{"compound": "α-cristobalite SiO2(101) with 4.9 single silanols per nm²", "system": "reaction O-H* + SiH2(NHtBu)2 → O-SiH(NHtBu)2* + H2 (first ligand exchange), 1.63 nm² cell", "method": "HSE06-D3(BJ)//r2SCAN+rVV10", "theoretical E_LUMO − E_HOMO of the thin slab before the step (surface states counted) [eV]": 7.75, "E_HOMO − E_vac of the slab before the reaction step [eV]": -9.20, "lowest unoccupied energy level of the starting slab with respect to vacuum [eV]": -1.44, "theoretical thin-slab band gap including surface states at the transition state [eV]": 5.62, "theoretical gap between the highest occupied and lowest unoccupied levels of the reacted thin slab (surface states included, any gaseous product removed) [eV]": 5.56, "position of the slab's highest filled level on the vacuum scale following the reaction and release of any volatile product [eV]": -6.57}